an extra Br atom in amorphous Ti35Si22N43, in one cell, at the highest saddle of the easiest endless path, with nearby atoms Ti 2.40, Ti 2.42, Ti 2.44, N 2.57, Ti 2.59, N 2.71, Ti 2.74 Å away, without zero-point energy
functional: RPBE on rescaled r2SCAN geometries
remark: not checked against measurements; a site's energy may be too low, if the glass itself settled; a saddle's energy may be too low, if the glass itself settled; a most stable site has a host atom moved to another place, and a lower one may have been missed; for H in metallic glasses such barriers are mostly above the measured ones; a learned potential made the glass
activation energy of diffusion: 4.72 eV

additional F atom in a-Ta36Si14N50, in one cell, at the highest saddle of the easiest endless path, with nearby atoms Si 2.05, Ta 2.23, Ta 2.23, N 2.27, Ta 2.57 Å away, without zero-point energy
functional: PBEsol on rescaled r2SCAN geometries
remark: not checked against measurements; a cell of the glass isn't fully settled; the settled glass's own saddles weren't calculated, which makes the barrier unsure; a most stable site has a host atom moved to another place, and a lower one may have been missed; for H in metallic glasses such barriers are mostly above the measured ones; a learned potential made the glass
activation energy of diffusion: 2.16 eV

an extra O atom in amorphous W2N, mean over cells, without zero-point energy
functional: RPBE on rescaled r2SCAN geometries
remark: not checked against measurements; a site's energy may be too low, if the glass itself settled; a cell of the glass isn't fully settled; the settled glass's own saddles weren't calculated, which makes the barrier unsure; a most stable site has a host atom moved to another place, and a lower one may have been missed; the glass itself settled at a site, which makes this unsure; one hop may have a higher saddle; for H in metallic glasses such barriers are mostly above the measured ones; a learned potential made the glass
activation energy of diffusion: 2.79 eV

additional O atom in a-ZrB2, mean over cells, without zero-point energy
functional: PBEsol on rescaled r2SCAN geometries
remark: not checked against measurements; a most stable site has a host atom moved to another place, and a lower one may have been missed; a cell of the glass isn't fully settled; the settled glass's own saddles weren't calculated, which makes the barrier unsure; for H in metallic glasses such barriers are mostly above the measured ones; a learned potential made the glass
activation energy of diffusion: 2.58 eV

additional F atom in a-Ta50Si20N30, in one cell, at the highest saddle of the easiest endless path, with nearby atoms Ta 2.11, Ta 2.17, N 2.31, N 2.37, Ta 2.40, Ta 2.48, Ta 2.65 Å away, without zero-point energy
functional: RPBE on rescaled r2SCAN geometries
remark: not checked against measurements; the glass itself settled at a site, which makes this unsure; a most stable site has a host atom moved to another place, and a lower one may have been missed; for H in metallic glasses such barriers are mostly above the measured ones; a learned potential made the glass
activation energy of diffusion: 1.96 eV

additional Cl atom in a-Ta4N, mean over cells, without zero-point energy
functional: DFT-r2SCAN
remark: not checked against measurements; a most stable site has a host atom moved to another place, and a lower one may have been missed; for H in metallic glasses such barriers are mostly above the measured ones; a learned potential made the glass
activation energy of diffusion: 2.99 eV

additional B atom in a-Ti35Al15N50, in one cell, at the highest saddle of the easiest endless path, with nearby atoms N 1.37, Ti 2.00, Ti 2.06, Ti 2.18, Ti 2.40 Å away, without zero-point energy
functional: PBEsol on rescaled r2SCAN geometries
remark: not checked against measurements; a most stable site has a host atom moved to another place, and a lower one may have been missed; for H in metallic glasses such barriers are mostly above the measured ones; a learned potential made the glass
activation energy of diffusion: 3.07 eV

additional B atom in a-Ti60Ni40, mean over cells, without zero-point energy
functional: RPBE on rescaled r2SCAN geometries
remark: not checked against measurements; a site's energy may be too low, if the glass itself settled; a most stable site has a host atom moved to another place, and a lower one may have been missed; the chain of hops may not join up in DFT; a learned potential made the glass
activation energy of diffusion: 1.59 eV